CCHCHCCHC on the (111) surface of rhodium / rev-vdW-DF2 / shortest C-Rh distance (adsorbate C, surface Rh) 1.96 angstrom / length of the longest C-C bond within the adsorbed species 1.47 angstrom / longest C–H bond in the adsorbed species 1.10 angstrom